Simulation summary

formula  symmetry  theory  result
AgCl8Fe2Tl  R-3  r2SCAN+U+rVV10  mean electron effective mass 18.00 electron masses
La2HfIr4Ge3  P-4m2  r2SCAN  electrons per atom (filled shells, La 5d) 2.1; band centre from the Fermi level (filled shells, La 5d) -2.82 eV; electrons per atom (filled shells, La 4f) 0.2; band centre from the Fermi level (filled shells, La 4f) -2.12 eV; electrons per atom (filled shells, Hf 5d) 2.9; band centre from the Fermi level (filled shells, Hf 5d) -2.99 eV
C14H30N4O10  P-1  r2SCAN+rVV10  energy above hull 99 meV/atom; cohesive energy 4.44 eV/atom; density 1.39 g/cm³
Ag2HfSe4Tl2  C2/m  r2SCAN+rVV10  electrons per atom (filled shells, Se 4p) 4.6; band centre from the valence band top (filled shells, Se 4p) -2.85 eV
CrMn2Fe6  C2/m  r2SCAN  plasma frequency 3.84 eV; rms Fermi velocity 3.69 ×10⁵ m/s; resistivity times mean free path 14.4 ×10⁻¹⁶ Ω m²; lowest plasma frequency 3.38 eV; highest plasma frequency 4.05 eV; resistivity times mean free path along best axis 11.9 ×10⁻¹⁶ Ω m²
CsHI4  P-1  r2SCAN+rVV10  electrons per atom (filled shells, Cs 5p) 6.0; band centre from the valence band top (filled shells, Cs 5p) -7.57 eV; electrons per atom (filled shells, H 1s) 0.7; band centre from the valence band top (filled shells, H 1s) -4.67 eV; electrons per atom (filled shells, I 5p) 5.2; band centre from the valence band top (filled shells, I 5p) -1.52 eV
Cu2In3La3Rh  P-62m  r2SCAN  states at the Fermi level per eV per atom of its element (La 5d) 1.11; states at the Fermi level per eV per atom of its element (La 4f) 0.12; states at the Fermi level per eV per atom of its element (Rh 4d) 0.63; states at the Fermi level per eV per atom of its element (Cu 3d) 0.085; states at the Fermi level per eV per atom of its element (In 5s) 0.028; states at the Fermi level per eV per atom of its element (In 5p) 0.69
AlHf6N  R-3  r2SCAN  reflectance (450 nm) 45 %; reflectance (550 nm) 51 %; reflectance (633 nm) 54 %; reflectance (650 nm) 54 %
BrLaO2Sr  Cmcm  r2SCAN  energy above hull 14 meV/atom; cohesive energy 5.72 eV/atom; density 4.92 g/cm³
BaSrZrO4  I4mm  r2SCAN  energy above hull 48 meV/atom; cohesive energy 6.35 eV/atom; density 5.56 g/cm³
C5H8ClN3  C2/m  r2SCAN+rVV10  electrons per atom (filled shells, C 2p) 2.6; band centre from the valence band top (filled shells, C 2p) -5.68 eV; electrons per atom (filled shells, H 1s) 0.6; band centre from the valence band top (filled shells, H 1s) -7.18 eV; electrons per atom (filled shells, N 2p) 3.9; band centre from the valence band top (filled shells, N 2p) -6.22 eV
Pd3SiSr2  R-3m  r2SCAN  states at the Fermi level per eV per atom of its element (Sr 4d) 0.43; states at the Fermi level per eV per atom of its element (Pd 4d) 0.19; states at the Fermi level per eV per atom of its element (Si 3p) 0.29
SrYRh2Zn  Imm2  r2SCAN  nearest neighbours (Rh–Zn) 2.56 Å; nearest neighbours (Sr–Rh) 2.96 Å; nearest neighbours (Y–Rh) 2.99 Å
AsGeN2V4  P-6m2  r2SCAN  site moments (Ge) -0.05 μB; site moments (As) 0.10 μB
Ag2AsS4Sb  Imma  r2SCAN  states at the Fermi level per eV per atom of its element (Ag 4d) 0.007; states at the Fermi level per eV per atom of its element (Sb 5s) 0.013; states at the Fermi level per eV per atom of its element (Sb 5p) 0.008; states at the Fermi level per eV per atom of its element (As 4s) 0.00; states at the Fermi level per eV per atom of its element (As 4p) 0.062; states at the Fermi level per eV per atom of its element (S 3p) 0.017
AgRuTi4  P4/mmm  r2SCAN  nearest neighbours (Ti–Ru) 2.64 Å; nearest neighbours (Ti–Ti) 2.81 Å; nearest neighbours (Ti–Ag) 2.90 Å
CrZn5  Cmmm  r2SCAN  net magnetic moment 0.00 μB per atom
Co2ITb2  P6_3/mmc  r2SCAN  unscreened plasma energy of free electrons 2.48 eV; least unscreened plasma energy over polarisations 1.16 eV; lowest plasmon 14.84 eV; sunlight absorbed by an opaque piece 55 %; daylight through a 10 nm film 33 %; width of hyperbolic range 0.00 eV
Au2Na2Si  C2/c  r2SCAN  nearest neighbours (Au–Si) 2.47 Å; nearest neighbours (Na–Au) 3.02 Å
InSn  P4/mmm  r2SCAN  reflectance (450 nm) 88 %; reflectance (550 nm) 88 %; reflectance (633 nm) 87 %; reflectance (650 nm) 86 %
As2CrCsO7  P2_1/c  r2SCAN+U  energy above hull 0.0 meV/atom; density 4.42 g/cm³
AuBi3  P2_1/m  r2SCAN+rVV10  states at the Fermi level per eV per atom of its element (Au 5d) 0.082; states at the Fermi level per eV per atom of its element (Bi 6s) 0.022; states at the Fermi level per eV per atom of its element (Bi 6p) 0.47
Hg2SeTe  P-4m2  r2SCAN+rVV10  volume 31.8 Å³ per atom
Na4Cr2O8·3H2O  Fdd2  r2SCAN  formation energy -1.67 eV per atom